Simulation summary

triclinic Ir4Pt6Ni2CuAu3 (No. 1) | r2SCAN+SOC | DOS within ~0.4 eV of EF: 1.039 states/eV per atom
Cu2ZnGeSTe3 (Amm2), at 1.5 GPa | SOGGA11 (remark: doubtful: it relaxed to a cell whose proportions differ from the given one's by over 8%) | DOS within ~0.4 eV of EF: 0.352 states/eV per atom
Fe8Si (I4/mmm), no spin | OFR2 | DOS within ~0.4 eV of EF: 1.479 states/eV per atom
Ba2CuAuAs2 (C2/m), +0.75% shear strain between [010] and [100] | r2SCAN | DOS within ~0.4 eV of EF: 0.139 states/eV per atom
cubic MnAl12 intermetallic (No. 204) | LDA | DOS within ~0.4 eV of EF: 0.296 states/eV per atom
orthorhombic copper cadmium tin selenide (Cu2CdSnSe4) (No. 39) | PBEsol | DOS within ~0.4 eV of EF: 0.316 states/eV per atom | energy difference ΔE with respect to the I-4 ordered configuration: 55.39 meV atom⁻¹
SrLaVO4 (I4mm) | r2SCAN | DOS within ~0.4 eV of EF: 0.230 states/eV per atom | spin polarisation in the vicinity of the Fermi level: 99.03 % | highest spin moment of any atom: 1.544 Bohr magnetons | ΔE relative to Cmmm: -3.73 meV atom⁻¹
tetragonal neptunium nickel silicide (NpNi2Si2) (No. 139) | r2SCAN | DOS within ~0.4 eV of EF: 1.001 states/eV per atom | highest spin moment of any atom: 3.371 Bohr magnetons
tetragonal PdCu4 intermetallic (No. 84), ε_biax = -1.2% in the (001) plane | r2SCAN | DOS within ~0.4 eV of EF: 0.309 states/eV per atom | ΔE vs. the undeformed cell: 1.681 meV atom⁻¹ | direction-averaged in-plane stress σip (positive for tension): -1.760 GPa
orthorhombic VSnS3Se (No. 46), ε_biax = +1% in the (001) plane | PBEsol | DOS within ~0.4 eV of EF: 0.515 states/eV per atom | spin polarisation in the vicinity of the Fermi level: 27.06 % | highest spin moment of any atom: 0.756 Bohr magnetons | ΔE vs. the undeformed cell: 0.839 meV atom⁻¹ | direction-averaged in-plane stress σip (positive for tension): 0.620 GPa
tetragonal Ni2AuCuIn8 intermetallic (No. 89), +1.5% shear, axes [001] and [110] | PBEsol | DOS within ~0.4 eV of EF: 0.421 states/eV per atom | ΔE vs. the undeformed cell: 0.243 meV atom⁻¹ | τ_shear: 0.255 GPa
hexagonal manganese copper germanide (Mn2Cu3Ge) (No. 194) | r2SCAN (remark: not the ground state) | DOS within ~0.4 eV of EF: 0.417 states/eV per atom | spin polarisation in the vicinity of the Fermi level: -27.49 % | highest spin moment of any atom: 4.082 Bohr magnetons
orthorhombic MnFePtCo intermetallic (No. 44), -2.4% [100] uniaxial strain | HSE06 (remark: doubtful: it relaxed to a cell whose proportions differ from the given one's by over 8%) | DOS within ~0.4 eV of EF: 0.349 states/eV per atom | highest spin moment of any atom: 4.256 Bohr magnetons | applied uniaxial stress (σ > 0 for tension): -4.129 GPa
rhombohedral vanadium zirconium sulfide (V3ZrS8) (No. 166) | LDA | DOS within ~0.4 eV of EF: 0.708 states/eV per atom | spin polarisation in the vicinity of the Fermi level: 22.92 % | highest spin moment of any atom: 0.518 Bohr magnetons
monoclinic Fe3Pt8 intermetallic (No. 12) | PBEsol+SOC | DOS within ~0.4 eV of EF: 1.000 states/eV per atom | highest spin moment of any atom: 3.117 Bohr magnetons | max. abs. orbital moment on a single atom: 0.071 Bohr magnetons
hexagonal chromium titanium tungsten nitride (Cr2TiW2N5) (No. 187), ordered, space group P-6m2, 10% unlike pairs | PBEsol | DOS within ~0.4 eV of EF: 0.615 states/eV per atom | spin polarisation in the vicinity of the Fermi level: 12.52 % | highest spin moment of any atom: 0.947 Bohr magnetons | total energy with respect to the P3m1 configuration with 10% unlike-atom pairs: -0.532 meV atom⁻¹